Calculated properties

An O atom (bonded to 1 In, 1 Ga and 1 Zn; 1.58 Å from the defect) at interstitial H (charge -1; as a hydroxyl; nearest metals Zn at 2.2 Å, Ga at 2.2 Å, Ga at 2.6 Å, Zn at 2.8 Å and In at 3.1 Å) in amorphous InGaZnO4 was studied in LAK on r2SCAN geometries (remark: such values missed their lab check; a learned potential made the glass; metals trap two of the electrons, and in HSE06 such forms are almost never as stable as charge +1; includes a lasting rearrangement of the glass), where its quadrupole coupling C_Q of ¹⁷O equals 3.84 MHz.